Simulation summary

Formula, Method, Remark, "Desorption rate constant at 200 °C, log10(k/s⁻¹)", "Desorption rate constant at 300 °C, log10(k/s⁻¹)", "Desorption rate constant at 400 °C, log10(k/s⁻¹)"
CH2CO adsorbed on Al/Ru-terminated RuAl(110), detailed balance with unit sticking on RPBE//rev-vdW-DF2, "the same calculation in rev-vdW-DF2 missed its lab check on binding energies; some starts fell apart, so it may be short-lived", 6.0, 8.0, 9.4
CH₂NH on the Al-terminated (10-11) surface of Ni₂Al₃, detailed balance with unit sticking on rev-vdW-DF2, this method missed its lab check on binding energies, -9.5, -4.7, -1.4
Ni(EtCp)2 adsorbed on Al-terminated NiAl(100), detailed balance with unit sticking on rev-vdW-DF2, this method missed its lab check on binding energies, -4.6, -0.3, 2.7
AlHCl₂ adsorbed on Al/Cu-terminated η2-CuAl(001) (axes b < c < a), detailed balance with unit sticking on rev-vdW-DF2, this method missed its lab check on binding energies, -4.5, -0.8, 1.7
BCl3 adsorbed on Rh(100), detailed balance with unit sticking on r2SCAN+rVV10//rev-vdW-DF2, the same calculation in rev-vdW-DF2 missed its lab check on binding energies, -4.5, -0.9, 1.6
CpH adsorbed on Al-terminated D023-ZrAl3(110), detailed balance with unit sticking on r2SCAN+rVV10//rev-vdW-DF2, the same calculation in rev-vdW-DF2 missed its lab check on binding energies, 5.1, 7.2, 8.6